Task: estimate the r2SCAN result for Hᵢ in α-calcium fluoride (charge -1, Oh symmetry, local vibrational mode: the only one, 3-fold degenerate).
Answer: harmonic frequency 959 cm⁻¹, harmonic frequency from the reduced set of displacements used to compare functionals 967 cm⁻¹ and harmonic frequency with the defect's H replaced by D 697 cm⁻¹

Q: What does PBEsol give for the band of the O-H stretch of OH bonded to Si (one mode per cell) at the reacting site before the step O-SiMe3* + WF6 → O-WF5* + SiMe3F (earlier: SiMe3(NMe2) binds at O-H and loses NMe2 as HNMe2) on α-cristobalite SiO₂(101) with a single-silanol density of 4.9 nm⁻² (in-plane cell area of 1.6 nm²) (remark: such values missed their lab check in r2SCAN+rVV10)?
A: The harmonic vibrational frequency is 3652 cm⁻¹.

Task: estimate the RPBE at r2SCAN's lattice result for the V(Zr)-Si(Zr) associate in monoclinic zirconia (charge -4, C1 symmetry, local vibrational mode: the 2nd highest of 3, mainly a stretch of O-Si) (remark: its lab check passed, but had no case like this).
Answer: harmonic frequency 990 cm⁻¹

Q: What does PBEsol give for the band of the umbrella of SiH3 bonded to Si (one mode per cell) at the reacting site after the step Si2H6(g) → Si2H5* + H* (at two neighbouring top atoms (bare Si and bare Si)) on otherwise hydrogen-covered silicon (111) face (in-plane cell area of 1.2 nm²) (remark: the product may have lower forms)?
A: The harmonic vibrational frequency is 813 cm⁻¹.

Task: estimate the HSE06 at r2SCAN's lattice result for the Ga(Si)-B(Si) associate in 4H-silicon carbide (P6₃mc) (4H polytype, charge 0, C1 symmetry, local vibrational mode: the highest of 2, mostly of atoms other than the defect's B, in a phonon gap) (remark: its lab check passed, but had no case like this).
Answer: harmonic mode frequency ω (96-site supercell, Brillouin zone sampled at one point) 700 cm⁻¹

Task: estimate the r2SCAN+rVV10 result for a gain peak (mostly the bend of NH bonded to two Si; the lower in wavenumber of 2 such) in the infrared difference spectrum (after less before, reacting groups only, field normal to the surface, 20 cm-1 line width) of the step Ru(dmbd)(CO)3 → Ru(dmbd)(CO)2* + CO (dmbd = 2,3-dimethylbutadiene) on β-Si₃N₄(0001) surface terminated with 6.0 NH₂ and 6.0 NH per nm² (in-plane cell area of 1.5 nm²) (remark: such values missed their lab check in r2SCAN+rVV10; the product may have lower forms).
Answer: harmonic vibrational frequency 1156 cm⁻¹

Task: estimate the r2SCAN+rVV10 result for the band of the bend of OH bonded to Ga and In (the 2nd highest in wavenumber of 3 such; one mode per cell) at the reacting site after the step O-H* + O-AlCl2* → (O)2AlCl* + HCl (earlier: AlCl3 monomer binds at O-H and loses Cl as HCl) on OH-terminated amorphous InGaZnO₄ (6.9 OH nm⁻²) (in-plane cell area of 1.2 nm²) (remark: such values missed their lab check in r2SCAN+rVV10; one small patch, and a learned potential made the glass; other bonds also changed, which the equation doesn't show; the product may have lower forms).
Answer: harmonic vibrational frequency 970 cm⁻¹ and harmonic wavenumber with deuterium substituted for hydrogen 707 cm⁻¹

Q: What does r2SCAN give for the Sc(Ga)-F(N) associate in alpha-gallium nitride (charge +2, Cs symmetry, local vibrational mode: the only one, mainly a stretch of Sc-F, in a phonon gap) (remark: its lab check passed, but had no case like this)?
A: The harmonic frequency is 424 cm⁻¹.

Q: What does r2SCAN+rVV10 give for the band of the rock of CH3 bonded to N (the 2nd highest in wavenumber of 3 such; 3 modes per cell) at the reacting site after the step Ge-H* + Hf(NMe2)4 → Ge-Hf(NMe2)3* + HNMe2 on Ge(111) with a full monolayer of H in on-top sites (in-plane cell area of 1.2 nm²) (remark: the product may have lower forms)?
A: The mean harmonic wavenumber weighted by IR intensity is 1147 cm⁻¹ and the harmonic wavenumber with deuterium substituted for hydrogen is 922 cm⁻¹.

Q: What does PBEsol at r2SCAN's lattice give for Al on C's site next to B on C's site in C (Fd-3m) (charge +1, nearly C3v symmetry, local vibrational mode: the highest of 2)?
A: The harmonic frequency is 1354 cm⁻¹.

Task: estimate the PBEsol result for the band of the scissor of CH2 bonded to two Mo and O (one mode per cell) at the reacting site after the step OMe* → H2C=O* + H* (earlier: OMe is adsorbed alone) on bare molybdenum (110) substrate (in-plane cell area of 1.1 nm²) (remark: such values missed their lab check in r2SCAN+rVV10; the product may have lower forms).
Answer: harmonic vibrational frequency 1367 cm⁻¹

Q: What does PBEsol give for the band of the up-and-down vibration of H bonded to three Ru (one mode per cell) at the reacting site after the step SiHMe3 → SiMe3* + H* on bare Ru(0001) (1.0 nm² cell) (remark: such values missed their lab check in r2SCAN+rVV10; the product may have lower forms)?
A: The harmonic vibrational frequency is 1194 cm⁻¹.

Q: What does r2SCAN give for the Y(Hf)-C(O) associate in o-hafnium oxide (Pca2₁) (charge 0, at a 4-fold site of O, C1 symmetry, local vibrational mode: the only one, mainly a stretch of O-C) (remark: its lab check passed, but had no case like this)?
A: The harmonic frequency is 893 cm⁻¹, the harmonic vibrational wavenumber after ¹²C → ¹³C isotopic substitution of the defect's C is 872 cm⁻¹ and the harmonic wavenumber after ¹⁶O → ¹⁸O isotopic substitution of one oxygen atom 1.46 Å from the defect's carbon is 875 cm⁻¹.

Task: estimate the PBEsol result for the band of the skeletal bend at C bonded to three C and Pt (the higher in wavenumber of 2 such; 2 modes per cell) at the reacting site after the step Pt(MeCp)Me3 → C9H15Pt* + H* (Pt(MeCp)Me3 dissociates at a C-H bond of the ring's methyl) on Ir(111) + 1/4 ML O (fcc hollows, 2×2) (in-plane cell area of 1.0 nm²) (remark: such values missed their lab check in r2SCAN+rVV10; the product may have lower forms).
Answer: mean harmonic wavenumber weighted by IR intensity 630 cm⁻¹

Task: estimate the PBEsol at r2SCAN's lattice result for the S(As)-Mg(Ga) associate in zinc-blende gallium arsenide (F4̄3m) (charge 0, C3v symmetry, local vibrational mode: the 2nd highest of 2, 2-fold degenerate).
Answer: harmonic mode frequency ω (64-site supercell, Brillouin zone sampled at one point) 318 cm⁻¹

Task: estimate the r2SCAN+rVV10 result for the band of the Al-O stretch of OH bonded to two Al and Ru (one mode per cell) at the reacting site after the step Ru(chd)(CO)3 → Ru(chd)(CO)2* + CO (chd = 1,3-cyclohexadiene) on hydroxyl-terminated α-Al₂O₃(0001) (15.3 μ-OH/nm²) (in-plane cell area of 1.4 nm²) (remark: such values missed their lab check in r2SCAN+rVV10; the product may have lower forms; less sure, as it couples to atoms that were held).
Answer: harmonic vibrational frequency 586 cm⁻¹

Q: What does PBEsol at r2SCAN's lattice give for Zn on Ga's site next to interstitial H in CuAu-I ordered InGaAs2 (P-4m2) (In and Ga in alternate (001) planes (the real alloy is mostly random), charge 0, Cs symmetry, local vibrational mode: the 2nd highest of 3, a bend or wag of H across its bond to As)?
A: The harmonic mode frequency ω (64-site supercell, Brillouin zone sampled at one point) is 512 cm⁻¹.